Computed values

Q: What does r2SCAN on r2SCAN+rVV10 geometries give for a C atom (in C5H5O3Ru; bonded to H, O and 2 C; one of 2 alike) of the adsorbed product of the step O-Ru(C5H5)* + O3 → O-Ru(C5H5O3)* (earlier: RuCp2 binds at O-H and loses Cp as CpH) on hydroxylated α-cristobalite SiO2(101) (single silanols, 4.9 OH/nm²) (surface coverage 0.61 nm⁻²) (remark: the product may have lower forms)?
A: The ground-state q_Bader(C) is 0.44 e, the final-state Bader charge of C, including the core-hole charge is -0.56 e and the adsorbate Bader electron gain in the core-hole state (overstates charge transfer) is 0.15.

Task: estimate the r2SCAN on r2SCAN+rVV10 geometries result for a C atom (in C6H17HfN2O; bonded to 3 H and N; one of 2 alike) of the adsorbed product of the step O-Hf(NEtMe)3* + H2O → O-Hf(NEtMe)2(OH)* + HNEtMe (earlier: Hf(NEtMe)4 binds at O-H and loses NEtMe as HNEtMe) on OH-terminated amorphous HfO2 (6.7 OH nm⁻²) (surface coverage 0.84 nm⁻²) (remark: one small patch, and a learned potential made the glass; the product may have lower forms).
Answer: ground-state q_Bader(C) 0.40 e, final-state Bader charge of C, including the core-hole charge -0.78 e, adsorbate Bader electron gain in the core-hole state (overstates charge transfer) 0.12 and spread of initial-state C 1s binding-energy shifts over like sites (maximum minus minimum) 0.06 eV

Task: estimate the r2SCAN on r2SCAN+rVV10 geometries result for a C atom (bonded to 3 H and C; 2.8 Å above the adsorbate-free surface's top heavy atom) of intact adsorbed ZnEt2 on clean W(110) (surface coverage 0.88 nm⁻²) (remark: at best metastable, as a reacted form is lower).
Answer: ground-state q_Bader(C) -0.03 e, final-state Bader charge of C, including the core-hole charge -1.12 e and adsorbate Bader electron gain in the core-hole state (overstates charge transfer) 0.53

Task: estimate the DFT-r2SCAN result for Co on Si's site in 4H-SiC [P63mc] (4H polytype, charge +1, on the Si site with 4 C at 1.89 to 1.90 Å).
Answer: mean Bader charge per atom for 4 C atoms lying 1.9 Å from the defect center -2.12 e, mean Bader charge per atom for 11 Si atoms lying 3.1 Å from the defect center 2.72 e and mean Bader charge per atom for 2 C atoms lying 4.7 Å from the defect center -2.70 e

Task: estimate the r2SCAN on r2SCAN+rVV10 geometries result for a C atom (bonded to H and 2 C) of intact adsorbed Ru(EtCp)2 on bare NiSi(010), in the setting Pnma, whose b is the shortest axis (coverage 0.44 per nm²) (remark: the thin slab distorts; the surface is metastable, as it has a lower form; partly dissociated, with a bond stretched by over 18%).
Answer: ground-state q_Bader(C) -0.10 e, final-state Bader charge of C, including the core-hole charge -1.24 e and adsorbate Bader electron gain in the core-hole state (overstates charge transfer) 0.61

Q: What does r2SCAN on r2SCAN+rVV10 geometries give for a C atom (bonded to 2 H and 2 C; one of 2 alike) of intact adsorbed BuNH2 on OH-terminated m-ZrO2(-111) (4.5 bridging OH nm⁻²) (surface coverage 0.75 nm⁻²) (remark: a bond of the surface opens)?
A: The ground-state q_Bader(C) is 0.04 e, the final-state Bader charge of C, including the core-hole charge is -1.05 e and the adsorbate Bader electron gain in the core-hole state (overstates charge transfer) is 0.08.

Q: What does r2SCAN on r2SCAN+rVV10 geometries give for a C atom (in C6H18N3Zr; bonded to 3 H and N; one of 6 alike) of the adsorbed product of the step O-H* + Zr(NMe2)4 → O-Zr(NMe2)3* + HNMe2 on OH-terminated amorphous Ta2O5 (4.7 OH nm⁻²) (surface coverage 0.79 nm⁻²) (remark: one small patch, and a learned potential made the glass; the surface is metastable, as it has a lower form; the product may have lower forms)?
A: The ground-state q_Bader(C) is 0.32 e, the final-state Bader charge of C, including the core-hole charge is -0.76 e, the adsorbate Bader electron gain in the core-hole state (overstates charge transfer) is 0.10 and the spread of initial-state C 1s binding-energy shifts over like sites (maximum minus minimum) is 0.29 eV.

Task: estimate the r2SCAN on r2SCAN+rVV10 geometries result for a C atom (in C2H8NSi; bonded to 3 H and N; one of 2 alike) of reacted SiH3(NMe2) (split into C2H8NSi (on N and Si) and H (on Si)) on pristine β-Si3N4(0001) (surface coverage 0.67 nm⁻²) (remark: the surface is metastable, as it has a lower form; other products may be lower).
Answer: ground-state q_Bader(C) 0.21 e, final-state Bader charge of C, including the core-hole charge -0.81 e, adsorbate Bader electron gain in the core-hole state (overstates charge transfer) 0.16 and spread of initial-state C 1s binding-energy shifts over like sites (maximum minus minimum) 0.21 eV

Task: estimate the r2SCAN on r2SCAN+rVV10 geometries result for a C atom (in a molecule with no bond to the surface; bonded to 2 H and 2 C; one of 2 alike) of intact adsorbed BuNH2 on (0001)-oriented α-Al2O3 with its surface hydroxylated to 15.3 bridging OH per nm² (surface coverage 0.73 nm⁻²).
Answer: ground-state q_Bader(C) 0.02 e, final-state Bader charge of C, including the core-hole charge -1.07 e, adsorbate Bader electron gain in the core-hole state (overstates charge transfer) 0.06 and spread of initial-state C 1s binding-energy shifts over like sites (maximum minus minimum) 0.06 eV

Q: What does r2SCAN on r2SCAN+rVV10 geometries give for a C atom (bonded to 3 H and B, and to Ti of the surface; one of 2 alike) of intact adsorbed BMe3 on bare (001) surface of C54-TiSi2 (surface coverage 0.64 nm⁻²) (remark: the thin slab distorts; the surface is metastable, as it has a lower form; a bond of the surface opens)?
A: The ground-state q_Bader(C) is -0.61 e, the final-state Bader charge of C, including the core-hole charge is -1.36 e and the adsorbate Bader electron gain in the core-hole state (overstates charge transfer) is 0.55.

Task: estimate the r2SCAN on r2SCAN+rVV10 geometries result for a C atom (bonded to 2 H and 2 C; 3.0 Å above the adsorbate-free surface's top heavy atom) of intact adsorbed BuSH on clean, distorted cubic TaN(100) surface (surface coverage 0.65 nm⁻²) (remark: the thin slab distorts; the surface is metastable, as it has a lower form).
Answer: ground-state q_Bader(C) 0.01 e

Task: estimate the r2SCAN on r2SCAN+rVV10 geometries result for a C atom (in C9H21O3Ti; bonded to 3 H and C; one of 6 alike) of the adsorbed product of the step O-H* + Ti(OiPr)4 → O-Ti(OiPr)3* + iPrOH on hydroxylated hexagonal (wurtzite) ZnO(10-10) with terminal OH at 3.0, bridging OH at 3.0 and H2O at 3.0 per nm² (surface coverage 0.75 nm⁻²) (remark: the product may have lower forms).
Answer: ground-state q_Bader(C) 0.03 e, final-state Bader charge of C, including the core-hole charge -1.09 e, adsorbate Bader electron gain in the core-hole state (overstates charge transfer) 0.13 and spread of initial-state C 1s binding-energy shifts over like sites (maximum minus minimum) 0.24 eV

Q: What does r2SCAN on r2SCAN+rVV10 geometries give for a C atom (bonded to H, 2 C and Hf; one of 5 alike) of intact adsorbed HfCp(NMe2)3 on clean Cu(100) (surface coverage 0.99 nm⁻²) (remark: the hole is probably overscreened in this small cell; a charge-transfer final state, so the main line may lie higher)?
A: The final-state Bader charge of C, including the core-hole charge is -1.30 e and the adsorbate Bader electron gain in the core-hole state (overstates charge transfer) is 0.82.

Q: What does DFT-r2SCAN give for an added carbon atom in amorphous Ta50C25N25 (in one cell, at the most stable site, with nearby atoms C 1.46, Ta 2.14, Ta 2.28, Ta 2.39, Ta 2.46, Ta 2.47, Ta 2.68 Å away) (remark: a learned potential made the glass)?
A: The Bader charge on C is -1.29 e, the estimated carbon partial volume v_C is 3.7 Å3 and the largest displacement magnitude among host atoms (on C) is 0.19 Å.

Q: What does r2SCAN on r2SCAN+rVV10 geometries give for a C atom (bonded to H, 2 C and Zr, and to Ru of the surface) of intact adsorbed ZrCp(NMe2)3 on clean Ru(0001) (surface coverage 0.99 nm⁻²) (remark: partly dissociated, with a bond stretched by over 18%)?
A: The ground-state q_Bader(C) is -0.30 e, the final-state Bader charge of C, including the core-hole charge is -1.13 e and the adsorbate Bader electron gain in the core-hole state (overstates charge transfer) is 0.91.

Q: What does r2SCAN on r2SCAN+rVV10 geometries give for a C atom (in C4H13N2Si; bonded to 3 H and N; 2.2 Å above the adsorbate-free surface's top heavy atom) of the adsorbed product of the step O-H* + SiH(NMe2)3 → O-SiH(NMe2)2* + HNMe2 on hydroxylated anatase TiO2(001), with 4.7 terminal OH per nm² (coverage 0.78 per nm²) (remark: the real surface's full reconstruction is left out; the product may have lower forms)?
A: The ground-state q_Bader(C) is 0.32 e, the final-state Bader charge of C, including the core-hole charge is -0.76 e and the adsorbate Bader electron gain in the core-hole state (overstates charge transfer) is 0.08.

Q: What does r2SCAN on r2SCAN+rVV10 geometries give for a C atom (bonded to 3 H and C; one of 4 alike) of intact adsorbed Zr(NEtMe)4 on clean Mo(110) (surface coverage 0.65 nm⁻²)?
A: The ground-state q_Bader(C) is -0.04 e and the spread of initial-state C 1s binding-energy shifts over like sites (maximum minus minimum) is 0.22 eV.

Task: estimate the r2SCAN on r2SCAN+rVV10 geometries result for a C atom (bonded to 3 H and Si; one of 3 alike) of intact adsorbed SiMe3(NMe2) on clean hexagonal La2O3(0001) (surface coverage 0.83 nm⁻²).
Answer: ground-state q_Bader(C) -0.72 e and spread of initial-state C 1s binding-energy shifts over like sites (maximum minus minimum) 0.10 eV

Q: What does r2SCAN on r2SCAN+rVV10 geometries give for a C atom (bonded to 2 F, and to 2 Al of the surface) of intact adsorbed CF2 on clean Al(111) (surface coverage 0.91 nm⁻²) (remark: at best metastable, as a reacted form is lower)?
A: The ground-state q_Bader(C) is 0.03 e, the final-state Bader charge of C, including the core-hole charge is -0.24 e and the adsorbate Bader electron gain in the core-hole state (overstates charge transfer) is 0.69.

Task: estimate the r2SCAN on r2SCAN+rVV10 geometries result for a C atom (in CH3; bonded to 3 H, and to Ge of the surface) of the adsorbed product of the step AlMe3 → AlMe2* + Me* on bare Ge(100) in the p(2×2) buckled-dimer reconstruction (surface coverage 0.78 nm⁻²) (remark: the product may have lower forms).
Answer: ground-state q_Bader(C) -0.30 e, final-state Bader charge of C, including the core-hole charge -1.22 e and adsorbate Bader electron gain in the core-hole state (overstates charge transfer) 0.44

Task: estimate the r2SCAN on r2SCAN+rVV10 geometries result for a C atom (bonded to 3 H and N; C-N 1.44 Å) of intact adsorbed Al(NMe2)3 on bare CoSi2(111), ending in a Si-Co-Si trilayer (coverage 0.91 per nm²).
Answer: ground-state q_Bader(C) 0.40 e

Q: What does DFT-r2SCAN give for a carbon interstitial in iridium(IV) oxide (IrO2) [P42/mnm, tetragonal] (another low-energy site, C kicks out an O and takes its site, C next to 1 O, host O displaced off lattice sites, 0.46 Å from the nearest ideal O site)?
A: The Bader charge on C is 0.60 e and the C Bader volume is 7.1 Å3.

Q: What does r2SCAN on r2SCAN+rVV10 geometries give for a C atom (bonded to 3 H and C) of intact adsorbed acetic acid on clean Pd(111) (surface coverage 0.95 nm⁻²)?
A: The ground-state q_Bader(C) is 0.01 e.

Q: What does r2SCAN on r2SCAN+rVV10 geometries give for a C atom (bonded to H and 2 C) of intact adsorbed hexafluoroacetylacetone (enol) on pristine β-Ga2O3(010) (surface coverage 0.73 nm⁻²) (remark: the surface is metastable, as it has a lower form; at best metastable, as a reacted form is lower; a bond of the surface opens)?
A: The ground-state q_Bader(C) is 0.19 e, the final-state Bader charge of C, including the core-hole charge is -1.16 e and the adsorbate Bader electron gain in the core-hole state (overstates charge transfer) is 0.26.